## In interstitial near the amorphous Al₂O₃/amorphous InGa₃Zn₂O₈ interface, 2.8 Å into the amorphous InGa3Zn2O8 from interface 1, bonded to 6 O at charge +3, bonded to 1 Ga + 3 O at charge +1
r2SCAN results
remark: one site in one model; a metastable level in HSE06; the glass itself may hold the carrier; the same calculation in HSE06 missed its lab check
Fermi level above the amorphous InGa₃Zn₂O₈ VBM at which charge states +2 and +1 have equal formation energy: 1.70 eV